Relaxed structures from a DFT study of Lu on Hf's site next to Sn on Hf's site in HfO2 (P21/c)

They can include metastable forms, forms that only their symmetry keeps from distorting, and reference structures, such as a clean host or a free molecule. Many lattices were held, and may come from another functional. Learned potentials proposed many of the starting structures, and made any amorphous part.

A supercell with the defect (46 Hf, 1 Lu, 96 O and 1 Sn atoms, charge +1, net moment 2 μB), relaxed in HSE06:
144
Lattice="-4.2489 10.3633 -5.2169 4.2489 10.3633 5.2169 11.0918 -5.1816 -5.2374" pbc="T T T"
Lu 7.719 5.278 -8.919
O 6.137 6.523 -7.918
O 6.607 3.775 -7.704
O 6.66 9.026 -7.731
O 8.479 0.888 -7.057
O 8.556 6.118 -7.06
O 8.49 11.235 -7.072
O 3.36 6.037 -7.035
Hf 5.081 4.958 -6.753
Hf 5.092 10.139 -6.761
Hf 7.291 2.362 -6.3
Hf 7.298 7.541 -6.317
Hf 2.22 7.554 -6.326
O -1.25 8.646 -6.05
O 9.021 -1.703 -6.031
O 3.904 3.455 -6.017
O 8.99 3.499 -6.005
O 3.909 8.644 -6.034
O 9.002 8.663 -6.002
O 10.881 -3.892 -5.385
O 10.851 1.235 -5.359
O 0.626 6.408 -5.363
O 10.825 11.578 -5.362
O 5.735 1.253 -5.336
O 5.739 6.43 -5.331
O 10.877 6.451 -5.312
O 0.635 11.624 -5.337
O 5.732 11.614 -5.349
O 6.213 3.922 -5.104
O 1.082 9.067 -5.066
O 6.213 9.1 -5.118
O -2.028 12.036 -4.505
O 8.052 1.703 -4.426
O 2.939 6.897 -4.441
O 8.06 6.872 -4.442
O 2.931 12.1 -4.433
O 8.038 12.057 -4.447
Sn -0.483 7.827 -4.307
Hf 9.735 13.142 -4.156
Hf 4.663 13.165 -4.154
Hf 9.774 -2.403 -4.142
Hf 4.652 2.801 -4.141
Hf 9.75 2.811 -4.131
Hf 4.651 7.99 -4.146
Hf 9.752 7.987 -4.136
Hf -0.328 13.242 -4.133
Hf 6.88 0.206 -3.699
Hf 11.977 0.196 -3.708
Hf 1.786 5.401 -3.707
Hf 6.866 5.395 -3.7
Hf 11.996 5.405 -3.687
Hf 1.762 10.611 -3.711
Hf 6.864 10.569 -3.702
Hf 11.955 10.56 -3.713
Hf 6.876 15.754 -3.71
O 8.594 -0.888 -3.421
O 3.48 4.315 -3.417
O 8.581 4.305 -3.409
O 3.462 9.492 -3.423
O 8.572 9.473 -3.402
O 3.487 14.684 -3.44
O 8.588 14.663 -3.425
O -1.271 9.403 -3.328
O 0.227 6.634 -2.76
O 5.31 1.329 -2.726
O 10.425 1.325 -2.747
O 5.303 6.52 -2.732
O 10.421 6.514 -2.724
O 5.302 11.691 -2.738
O 10.403 11.663 -2.743
O 0.226 11.771 -2.713
O 5.316 16.883 -2.739
O 5.781 -1.33 -2.485
O 5.782 3.845 -2.503
O 10.887 3.845 -2.501
O 0.659 3.899 -2.511
O 5.774 9.026 -2.507
O 10.896 9.023 -2.505
O 5.787 14.199 -2.513
O 0.695 14.26 -2.501
O 0.75 9.201 -2.344
O 7.623 0.863 -1.821
O 2.493 6.049 -1.82
O 7.611 6.058 -1.813
O 12.74 6.069 -1.826
O 2.511 11.247 -1.823
O 7.609 11.235 -1.818
O 2.511 16.426 -1.823
O 2.495 0.888 -1.735
Hf 4.221 15.313 -1.567
Hf 4.218 -0.214 -1.522
Hf -0.936 4.969 -1.528
Hf 4.228 4.977 -1.54
Hf 9.333 4.971 -1.533
Hf 9.325 10.148 -1.535
Hf 4.217 10.156 -1.543
Hf -0.913 15.305 -1.518
Hf -0.906 10.189 -1.413
Hf 1.295 2.439 -1.145
Hf 6.466 2.373 -1.115
Hf 11.547 2.369 -1.108
Hf 6.444 7.564 -1.097
Hf 11.549 7.556 -1.09
Hf 1.335 12.748 -1.08
Hf 6.443 12.738 -1.089
Hf 1.259 17.908 -1.126
Hf 1.335 7.523 -1.048
O 3.057 3.49 -0.799
O 8.169 3.453 -0.824
O 13.23 3.476 -0.82
O 3.017 8.658 -0.801
O 8.152 8.653 -0.798
O 3.049 13.829 -0.821
O 9.986 6.443 -0.121
O 4.877 6.451 -0.123
O 4.875 11.621 -0.128
O 0.183 19.379 0.045
O 0.264 3.899 0.115
O 10.465 3.925 0.101
O 5.396 3.953 0.098
O 5.342 9.12 0.102
O 10.467 9.105 0.109
O 0.236 14.269 0.115
O 5.359 14.292 0.099
O 0.229 9.097 0.159
O 2.087 6.861 0.786
O 7.183 6.932 0.797
O 12.306 6.889 0.779
O 2.091 12.078 0.793
O 7.172 12.089 0.818
O 2 17.257 0.771
Hf 3.786 7.998 1.07
Hf 8.902 8 1.08
Hf 3.787 13.182 1.058
Hf 6.035 5.434 1.521
Hf 5.998 10.577 1.514
O 2.577 4.208 1.818
O 2.609 9.485 1.82
O 7.724 9.518 1.815
O 2.612 14.691 1.796
O 4.427 6.526 2.479
O 4.466 11.732 2.476
O 4.92 9.046 2.696
Hf 3.35 10.144 3.701
